compound  symmetry  system  theory  E_vac − EF [eV]
orthorhombic Ti2HfN2 (105)  Immm  -  r2SCAN+rVV10  3.21
V3CrIr4  Cmmm  (221) surface  r2SCAN  4.67
monoclinic Ti2ScN2 (311)  C2/m  -  r2SCAN  3.34
monoclinic Zr6AlN3 (20-1)  P2_1/m  -  r2SCAN  4.05
cubic AlNi2Sc (221)  Fm-3m  without spin polarization  r2SCAN  3.60
tetragonal Cu4TlSe3 (101)  P4/mmm  -  PBEsol  4.51
V2Cu  Immm  (110) surface  r2SCAN  4.50
orthorhombic CuIrSc (121)  Imma  -  r2SCAN  4.12
tetragonal Ag3Mg5 (101)  I4/mcm  -  r2SCAN  3.94
orthorhombic Ti4N (201)  Cmmm  -  r2SCAN+rVV10  4.35
alpha-IrV (100)  -  -  r2SCAN  4.32
trigonal AlTaTiC (10-10)  P-3m1  -  r2SCAN  4.12
tetragonal RuNb4Ta4 (332)  I4/mmm  -  r2SCAN  3.83
orthorhombic Ga9Ni2Ca3 (123)  Immm  without spin polarization  r2SCAN+rVV10  3.89
LaGeBi  Cmcm  (130) surface  r2SCAN+rVV10  3.61
EuGe2-type CaSi2  P-3m1  (01-11) surface  r2SCAN+rVV10  4.00